Calculated properties

When Ca12Al14O33 [I-4] (on the r2SCAN structure) is calculated with CAM-B3LYP, the calculated electronic band gap is 6.06 eV. In the lab, Ca12Al14O33 (I-43d) shows an optical gap of 5.0 eV (approximate value, undoped insulating).
We ran G₀W₀@PBE on orthorhombic Cs<sub>2</sub>AgVS<sub>4</sub> [Fddd, No. 70] (structure relaxed with r2SCAN+rVV10) and found that its calculated electronic band gap is 2.94 eV.